Within PBEsol+D3(BJ), C2CuNa in P4/mmm is found to have a mean electron mass of 0.36 electron masses.

AuCoF6 in P-1 was studied in rVV10 (remark: doubtful), where its mean electron mass equals 3.78 electron masses.

Within HSE06, GeH3K in P2_1/m (remark: doubtful) is found to have a mean electron mass of 0.61 electron masses.

Within PBEsol, Bi3SbTe6 in P2_1/m is found to have a mean electron mass of 0.13 electron masses.

Within PBEsol, CdSnO3 in R3c is found to have a mean electron mass of 0.15 electron masses.

BiCa2O6P in Cmc2_1 was studied in r²SCAN, where its mean electron mass equals 0.94 electron masses.

Within r²SCAN, GeSi8Sn in Cm is found to have a mean electron mass of 0.26 electron masses.

AlPd2SbZr2 in I-42d was studied in LDA (remark: doubtful), where its mean electron mass equals 0.60 electron masses.

Within TASK, AlInPSb in Cc (remark: doubtful) is found to have a mean electron mass of 0.22 electron masses.

Within HSE06+D3, I2OTa in C2/m is found to have a mean electron mass of 0.80 electron masses.

Within BLYP, Ba2SnPb3Te6 in Cm is found to have a mean electron mass of 0.19 electron masses.

S6Sb4Se2Si in R3m was studied in MS2, where its mean electron mass equals 0.31 electron masses.